First-principles data

[DD-PBE0 on HSE06 geometries] rutile titania [P4₂/mnm, No. 136], point defect Cu_Ti, charge +2, spin 5/2, about C1 symmetry, nucleus: Ti with 6 O at 1.82 to 2.13 Å, 3.19 Å from the atom with the most spin (remark: not checked against measurements; a lower, rearranged state exists): quadrupole coupling constant eQV_zz/h for titanium-47 = 18.7 MHz